First-principles data

r²SCAN gives Ag2TiHf [P4mm] a formation energy of -0.07 eV per atom.
PET-MAD-S 1.6 (machine-learned potential) predicts that AuNaTe [F-43m] has a formation energy of -0.55 eV per atom.
PET-MAD-S 1.6 (machine-learned potential) predicts that Zr4TiHf3N2 [Fmmm] has a formation energy of -0.74 eV per atom.
PET-OMAD-S (machine-learned potential) predicts that PtCs2Cl2Br2 [Pmm2] has a formation energy of -1.34 eV per atom.
In experiments on Mg2SiO4 (olivine, Pnma), the formation enthalpy is -2170.4 kJ/mol, or -3.2135 eV/atom (298.15 K). r2SCAN+D3(BJ)-ATM predicts that Mg2SiO4 [Fddd] has a formation energy of -3.02 eV per atom.
GGA-PBEsol predicts that RhIrNb6 [Pm-3] has a formation energy of -0.36 eV per atom.
r2SCAN+rVV10 gives Zn3Be2S2Se3 [R3m] a formation energy of -0.92 eV per atom.
SevenNet-0 (machine-learned potential) gives V8WMn3 [P-4m2] a formation energy of 0.09 eV per atom.
SevenNet-0 (machine-learned potential) predicts that T-NbYO4 has a formation energy of -3.13 eV per atom.
PET-OMAD-S (machine-learned potential) gives MoTiNb2 [F-43m] a formation energy of -0.02 eV per atom.
HSE gives RhLiNa2Cl6 [R3] a formation energy of -1.51 eV per atom.
GGA-PBEsol predicts that elpasolite AlLiNa2H6 has a formation energy of -0.25 eV per atom.